Calculated properties

[rev-vdW-DF2] Ru(0001)-(2×2)-O (hcp hollow, 1/4 ML), band of the C-C stretch of CH bonded to two C and Ru (the 3rd highest in wavenumber of 3 such; 3 modes per cell) at the reacting site after the step RuCp2 → C10H9Ru* + H* (RuCp2 dissociates at a C-H bond of a ring), 1.0 nm² cell (remark: not checked against measurements; the product may have lower forms): IR intensity per cell with the field normal to the surface = 5.0 km/mol
[rev-vdW-DF2] Si3H8 adsorbed on Si-terminated NbSi2(10-12) precovered with 7.8 CH3 per nm², 1.53 nm² cell (remark: this method missed its lab check on clean surfaces; the surface itself rearranges; it may split as it lands; may include a further rebuilding of the surface): adsorption energy E_ads (negative = bound) = -0.41 eV
[r2SCAN+rVV10] GaN(10-10) with all top-layer Ga and N atoms singly terminated by NH2 and H, respectively, etch step *Ga + *NH + HF(g) + NH3(g) → *Ga-F + *NH-H + NH3(g) (HF splitting its H-F bond over Ga and NH, with NH3 as the proton's relay), 0.99 nm² cell (remark: not checked against measurements; a barrierless path may exist; a higher saddle may lie on the way; other bonds change too; the saddle covers only a later part of the step): reaction barrier with an intermediate as the reference = 0.51 eV, saddle-point energy relative to the separated-reactant asymptote = -0.74 eV, largest forward energy span between any two states of the reaction profile, including desorption = 1.26 eV
[LAK on r2SCAN geometries] non-crystalline In-Zn oxide of metal composition In:Zn = 5:1, In atom (bonded to 5 O; to 6 O without the defect; 2.49 Å from the defect) at interstitial H (charge -1; as a hydroxyl; nearest metals Zn at 2.2 Å, In at 2.4 Å, In at 2.5 Å, In at 2.7 Å and In at 3.1 Å) (remark: such values missed their lab check, which had only other elements; a learned potential made the glass; the structure isn't a minimum in HSE06; it may ionize in a larger cell; metals trap two of the electrons, and in HSE06 such forms are almost never as stable as charge +1; includes a lasting rearrangement of the glass): ¹¹⁵In quadrupolar coupling constant C_Q = 139 MHz